Calculated properties

| Formula | Space group | System | Method | Remark | Result | expt. |
|---|---|---|---|---|---|---|
| HRbS (100) | No. 63 | d_slab = 7.3 Å | BLYP | - | valence band maximum below the vacuum level 4.01 eV | - |
| CaCu2S2 (11-20) | No. 164 | d_slab = 15.4 Å | r2SCAN meta-GGA | - | conduction band minimum below the vacuum level 2.44 eV | - |
| Cu6GaGe | Pmm2 | - | r2SCAN meta-GGA | - | atomic volume 12.3 Å³ per atom | - |
| ordered In0.4Al0.6Sb | No. 119 | - | HSE06 hybrid DFT | - | ΔEf -0.25 eV atom⁻¹ | - |
| beta-Mn-type Al2CMo3 | - | Ni_Al, 1 of 8 replaced | r2SCAN-L | doubtful: it includes the strain energy of another functional's geometry | substitution energy E_sub -0.60 eV | - |
| Zr7C2N5 | C2/m | neutral N vacancy (site 1 of 3), 42-atom cell | r2SCAN meta-GGA | - | average outward movement of the atoms coordinating the defect site 0.053 Å; largest host-atom relaxation distance 0.060 Å | - |
| Cs4BeP2 | R-3m | - | PET-OMAD-S (machine-learned potential) | - | atomic volume 38.5 Å³ per atom | - |
| NiAs-type IrSn | - | - | PBEsol+SOC | doubtful: it includes the strain energy of another functional's geometry | ΔEf -0.24 eV atom⁻¹ | - |
| B6MoV2 | No. 191 | Mn_V, 1 of 6 replaced | DFT (PBEsol) | - | lattice parameter a 5.212 Å; c 3.058 Å; average distance from the dopant site to its 12 nearest neighbors 2.299 Å; change in cell volume per atom -0.144 % | - |
| Sr2Bi2O2S3 | C2/m | Se substituting for O, 1 in 6 | ωB97X | - | theoretical largest gap near EF 6.430 eV; theoretical energy separation between the highest filled and lowest empty states 6.430 eV | - |
| wurtzite-stannite Cu2GeS4Zn | No. 31 | Cd_Cu, 1 of 8 replaced | r2SCAN meta-GGA | - | theoretical largest gap near EF 0.620 eV; theoretical energy separation between the highest filled and lowest empty states 0.000 eV | undoped Cu2GeS4Zn (wurtz-stannite, Pmn21): band gap 2.07 eV (indirect, E parallel to a, extrapolated to 0 K, polarised optical absorption) |
| CoIN2O2 | No. 62 | neutral Va_N (site 1 of 2), supercell of 48 atoms | rVV10 | - | theoretical largest gap near EF 0.755 eV; theoretical energy separation between the highest filled and lowest empty states 0.282 eV | - |